First-principles data

Compound; Symmetry; Case; Functional; Result
cubic Cs2GeF6; Fm-3m; -; DFT (r2SCAN); theoretical bandgap energy 7.37 eV
cubic Ti7NbN8; Fm-3m; -; DFT (r2SCAN); "D_calc 5.81 g/cc; signed distance to the hull of all other phases (positive above) 27 meV atom⁻¹; atomisation energy per atom 6.69 eV atom⁻¹; Fermi-level density of states 0.40 per eV per atom"
monoclinic BaW2O6; C2/m; element: Ba; r2SCAN, harmonic; 1D u_rms(Ba) at 298 K (r2SCAN) 0.099 angstrom
K5Bi2Sb2; C2/m; (201) surface; DFT (r2SCAN); γ_surf 0.25 J m-2
Cu4Mg2V6O21; P1; -; r2SCAN+U; "theoretical Kane parameter E_p for the transition across the lowest direct bandgap 0.00 eV; theoretical blueshift of the optical absorption onset from the electronic band gap 0.36 eV; birefringence at 589 nm 0.273; real refractive index (589 nm) 2.38"
tetragonal TiGaAl2; P4/mmm; spin-orbit: if heavy; phonons alone in r2SCAN, at 300 K; "intrinsic (phonon-limited) resistivity ρ at 300 K 14.04 μΩ cm; electron λ_mfp(300 K) 7.2 nm"
Dy2Hg3; P21/m; (21-1) surface; DFT (r2SCAN); WF 3.63 eV
chalcopyrite-type NaPN2; -; -; PBEsol, with HSE06's band energies; "relative contribution of acoustic phonons to the resistivity for conduction electrons, to the nearest 5 per cent 20 %; τ_m (electrons) 22 fs; μ_e (best axis, full e–ph matrix elements) 46 cm2/V·s; absolute value of the Seebeck coefficient S at n = 10¹⁸ cm⁻³ (n-type, same model) 440 uV/K; conduction-band density-of-states mass from the HSE06 band structure 0.88 m_e; ab-plane electron mobility μ_e for tetragonal, trigonal or hexagonal symmetry 45 cm2/V·s"